{"compound": "ZrV₂O₆", "space_group": "Cm, No. 8", "method": "HSE06, on the structure from r2SCAN+U", "electronic permittivity": 5.26}
{"compound": "Ca₂Hf₇O₁₆", "space_group": "R3̄, No. 148", "method": "HSE", "electronic permittivity": 3.99, "lowest optical vibration at Γ [cm⁻¹]": 98, "highest vibration at Γ, with the longitudinal shift [cm⁻¹]": 805}